Calculated properties

PBEsol run on Sr₅Nb₄O₁₅ (P3̄c1, trigonal) finished: formation enthalpy = -3.02 eV/atom